tetragonal Be₅P₃ (I4̄m2)
functional: r²SCAN+rVV10
net spin moment: 0.0 μB per atom

monoclinic O₄SbSeV (P2)
functional: r²SCAN+U+rVV10
remark: the magnetic order is undecided
net spin moment: 0.2 μB per atom

hexagonal NiPd₈Sr₃ (P6̄m2)
functional: DFT-PBEsol
remark: the magnetic order is undecided
net spin moment: 0.1 μB per atom

trigonal Al₃O₇Pd₂ (P3)
functional: DFT-r2SCAN
remark: the magnetic order is undecided
net spin moment: 0.0 μB per atom

TiVOsAl (F-43m)
functional: DFT-r2SCAN
net spin moment: 0.6 μB per atom

Ru6W4O27 (C2/m)
functional: r²SCAN+U
remark: the magnetic order is undecided
net spin moment: 0.1 μB per atom

cubic Fe₂Nb₃Pd (Fd3̄m)
functional: DFT-PBEsol
net spin moment: 0.0 μB per atom

orthorhombic AgRuS₃ (Pca2₁)
functional: r²SCAN+rVV10
net spin moment: 0.0 μB per atom

Sr2FeAuS4 (Pmc21)
functional: DFT-r2SCAN
net spin moment: 0.0 μB per atom

rhombohedral Cr₂S₃ (R3̄c)
functional: r²SCAN+rVV10
net spin moment: 1.2 μB per atom

Sc2Co3Ni5 (P3m1)
functional: DFT-r2SCAN
remark: the magnetic order is undecided
net spin moment: 0.6 μB per atom

monoclinic K₅Te₁₂Ti₆ (Pm)
functional: r²SCAN+rVV10
remark: the magnetic order is undecided
net spin moment: 0.2 μB per atom

orthorhombic MnS₄Sc₂ (Imma)
functional: DFT-r2SCAN
net spin moment: 0.0 μB per atom

orthorhombic CoGe₂Ni₂ (Pnma)
functional: DFT-r2SCAN
net spin moment: 0.0 μB per atom

CoThCl6 (P-31c)
functional: r²SCAN+U+rVV10
net spin moment: 0.0 μB per atom

hexagonal Ba₂IrMgO₆ (P6₃mc)
functional: DFT-r2SCAN
remark: the magnetic order is undecided
net spin moment: 0.0 μB per atom